Simulation summary

formula	space group	functional	Hill shear modulus [GPa]	isotropic Young's modulus in the Voigt–Reuss–Hill (VRH) scheme [GPa]	C11 [GPa]	C12 [GPa]	C13 [GPa]
ordered Ge$_{0.75}$Si$_{0.25}$	P-4m2, #115	DFT-PBEsol	52.55	127.9	153.1	23.98	49.43